{"compound": "Ra2OAtF", "space_group": "C2/m", "method": "r2SCAN+rVV10", "shortest Ra–O bond length [angstrom]": 2.62, "shortest Ra–F bond length [angstrom]": 2.66, "shortest Ra–At bond length [angstrom]": 3.83}
{"compound": "Fe2CuRbBr8", "space_group": "C2/m", "method": "r2SCAN+U+rVV10", "shortest Fe–Br bond length [angstrom]": 2.35, "shortest Cu–Br bond length [angstrom]": 2.52, "shortest Rb–Br bond length [angstrom]": 3.45}
{"compound": "V4CH3", "space_group": "R-3m", "method": "r2SCAN", "shortest V–H bond length [angstrom]": 1.98, "shortest V–C bond length [angstrom]": 2.00}
{"compound": "Tl2CsBr4", "space_group": "Cmcm", "method": "r2SCAN+rVV10", "shortest Tl–Br bond length [angstrom]": 2.96, "shortest Cs–Br bond length [angstrom]": 3.62}
{"compound": "IrRh6Mg", "space_group": "Fm-3m", "method": "r2SCAN", "shortest Mg–Rh bond length [angstrom]": 2.70, "shortest Rh–Ir bond length [angstrom]": 2.70}
{"compound": "PtPd4La", "space_group": "Cmmm", "method": "r2SCAN", "shortest Pd–Pt bond length [angstrom]": 2.68, "shortest La–Pd bond length [angstrom]": 3.08}
{"compound": "RhRuLa4", "space_group": "C2/c", "method": "r2SCAN", "shortest La–Ru bond length [angstrom]": 2.61, "shortest La–Rh bond length [angstrom]": 2.80}
{"compound": "C24H24Cl6Cu2N4O8", "space_group": "P-1", "method": "r2SCAN+rVV10", "shortest H–C bond length [angstrom]": 1.08, "shortest C–O bond length [angstrom]": 1.26, "shortest N–C bond length [angstrom]": 1.32, "nearest-neighbour spacing d(N–N) [angstrom]": 1.33, "nearest-neighbour spacing d(C–C) [angstrom]": 1.38, "shortest C–Cl bond length [angstrom]": 1.77}
{"compound": "CsYTeSe", "space_group": "R3m", "method": "r2SCAN+rVV10", "shortest Y–Se bond length [angstrom]": 2.91, "shortest Y–Te bond length [angstrom]": 3.08, "shortest Cs–Se bond length [angstrom]": 3.66}
{"compound": "Ir7Zr", "space_group": "Fm-3m", "method": "r2SCAN", "nearest-neighbour spacing d(Ir–Ir) [angstrom]": 2.76, "shortest Zr–Ir bond length [angstrom]": 2.76}
{"compound": "V4NbB6", "space_group": "Cmmm", "method": "r2SCAN", "nearest-neighbour spacing d(B–B) [angstrom]": 1.78, "shortest V–B bond length [angstrom]": 2.23, "shortest Nb–B bond length [angstrom]": 2.36}
{"compound": "SnGaLa4O", "space_group": "Cmcm", "method": "r2SCAN", "shortest La–O bond length [angstrom]": 2.45, "shortest La–Ga bond length [angstrom]": 3.06, "shortest La–Sn bond length [angstrom]": 3.30}
{"compound": "CeHg3", "space_group": "P63/mmc", "method": "r2SCAN", "nearest-neighbour spacing d(Hg–Hg) [angstrom]": 3.15, "shortest Ce–Hg bond length [angstrom]": 3.23}
{"compound": "AuPt2Hf2", "space_group": "P4/mbm", "method": "r2SCAN", "shortest Hf–Pt bond length [angstrom]": 2.69, "shortest Pt–Au bond length [angstrom]": 2.92}
{"compound": "C14H12Cl2O2", "space_group": "P-1", "method": "r2SCAN+rVV10", "shortest C–H bond length [angstrom]": 1.08, "shortest C–O bond length [angstrom]": 1.22, "nearest-neighbour spacing d(C–C) [angstrom]": 1.36, "shortest C–Cl bond length [angstrom]": 1.75}
{"compound": "Eu7H12Cl2", "space_group": "P-6", "method": "r2SCAN", "shortest Eu–H bond length [angstrom]": 2.33, "shortest Eu–Cl bond length [angstrom]": 3.02}
{"compound": "AlNi14Ge", "space_group": "P4/mmm", "method": "r2SCAN", "nearest-neighbour spacing d(Ni–Ni) [angstrom]": 2.46, "shortest Ni–Al bond length [angstrom]": 2.48, "shortest Ni–Ge bond length [angstrom]": 2.48}
{"compound": "TlAgSbBr5", "space_group": "C2/c", "method": "r2SCAN+rVV10", "shortest Ag–Br bond length [angstrom]": 2.66, "shortest Sb–Br bond length [angstrom]": 2.78, "shortest Tl–Br bond length [angstrom]": 3.24}
{"compound": "BaTl2P4O12", "space_group": "I-4", "method": "r2SCAN", "shortest P–O bond length [angstrom]": 1.48, "shortest Ba–O bond length [angstrom]": 2.67, "shortest Tl–O bond length [angstrom]": 2.91}
{"compound": "VPtS2", "space_group": "P63/mmc", "method": "r2SCAN", "shortest Pt–S bond length [angstrom]": 2.27, "shortest V–S bond length [angstrom]": 2.31}
{"compound": "NiV", "space_group": "Pmma", "method": "r2SCAN", "nearest-neighbour spacing d(Ni–Ni) [angstrom]": 2.50, "nearest-neighbour spacing d(V–V) [angstrom]": 2.50}
{"compound": "CoSe5", "space_group": "P2/m", "method": "r2SCAN", "shortest Co–Se bond length [angstrom]": 2.38, "nearest-neighbour spacing d(Se–Se) [angstrom]": 2.44}
{"compound": "SnFe6Si", "space_group": "P4/mmm", "method": "r2SCAN", "nearest-neighbour spacing d(Fe–Fe) [angstrom]": 2.48, "shortest Fe–Si bond length [angstrom]": 2.48, "shortest Fe–Sn bond length [angstrom]": 2.66}
{"compound": "MnIn2AlSe6", "space_group": "C2/c", "method": "r2SCAN+rVV10", "shortest Al–Se bond length [angstrom]": 2.52, "shortest Mn–Se bond length [angstrom]": 2.52, "shortest In–Se bond length [angstrom]": 2.56}